DFT results

DFT-PBEsol gives PtCuSn2 (space group P-3m1) (-1.6% biaxial strain in the (0001) plane) a strain along the (0001) plane normal of 1.607 %.
PBE+D3(BJ) predicts that Hg2PBr (space group R3m) (-1.5% biaxial strain in the (0001) plane) has a strain along the (0001) plane normal of 0.898 %.
DFT-PBEsol gives corundum V2O3 (+0.75% biaxial strain in the (0001) plane) a strain along the (0001) plane normal of -0.718 %.
PBE+D3(BJ) gives TaNbS3Se (space group P3m1) (+0.8% biaxial strain in the (0001) plane) a strain along the (0001) plane normal of -0.325 %.
DFT-r2SCAN predicts that In2Ga2AlP5 (space group R3m) (-3.6% biaxial strain in the (0001) plane) has a strain along the (0001) plane normal of 1.885 %.
DFT-PBE gives R8 Si (space group R-3) (-1% biaxial strain in the (0001) plane) a strain along the (0001) plane normal of 0.590 %.
DFT-PBE gives Zr2Ti3N5 (space group R-3m) (-1% biaxial strain in the (0001) plane) a strain along the (0001) plane normal of 0.810 %.
DFT-PBE predicts that CaCd2As2 (space group P-3m1) (+1.5% biaxial strain in the (0001) plane) has a strain along the (0001) plane normal of -1.025 %.
DFT-r2SCAN gives HgCd3S2Se2 (space group P3m1) (-1% biaxial strain in the (0001) plane) a strain along the (0001) plane normal of 0.942 %.
PBE+D3(BJ) predicts that HfSSe (space group P3m1) (-3.6% biaxial strain in the (0001) plane) has a strain along the (0001) plane normal of 1.254 %.
DFT-r2SCAN predicts that Zn4InScO7 (space group P6_3/mmc) (+1% biaxial strain in the (0001) plane) has a strain along the (0001) plane normal of -0.772 %.
DFT-PBE predicts that cinnabar-type HgTe (+1% biaxial strain in the (0001) plane) has a strain along the (0001) plane normal of -0.389 %.